Calculated properties

DFT-r2SCAN run on CeMnAsO in P4/nmm finished: ρ_calc = 6.46 g/cm³, ΔE vs. competing phases = -130 meV per atom, crystal binding energy relative to isolated atoms = 5.36 eV/atom
r2SCAN+rVV10 run on triclinic DyB3O6 (dysprosium metaborate) in #1 (remark: 4f levels left out) finished: theoretical direct gap E_g^dir = 5.88 eV
r2SCAN+rVV10 run on tetragonal RbTaN2Br6 in #119 finished: heat of formation = -1.06 eV/atom
DFT-r2SCAN run on O3-potassium chromium disulfide finished: stabilisation energy of the lowest-energy order found (collinear or non-collinear) with respect to the candidate's own magnetic order = 0.0 meV per magnetic atom, energy gain of noncollinear order at fixed geometry = 0.0 meV per magnetic atom, energy lowering from the most stable collinear to a non-collinear spin structure = 0.0 meV per magnetic atom, E(lowest coplanar or collinear) − E(noncoplanar) = 0.0 meV per magnetic atom, energy of the FM state above the lowest magnetic order (collinear or noncollinear) = 0.0 meV per magnetic atom, magnetisation with non-collinear order allowed = 0.43 T
DFT-r2SCAN run on orthorhombic PaTaN3 in #62 finished: volume per atom = 12.5 Å^3/atom
r2SCAN+U run on monoclinic Cu2CrVO4 in #10 (remark: the magnetic order is undecided) finished: net magnetization = 0.00 μB/atom
DFT-HSE06 run on tetragonal TlCaF3 in #129 finished: theoretical direct gap E_g^dir = 4.89 eV, ρ_calc = 5.48 g/cm³, ΔE vs. competing phases = 16 meV per atom
DFT-PBE run on rhombohedral Y2GeI2 in #166 finished: volume per atom = 36.0 Å^3/atom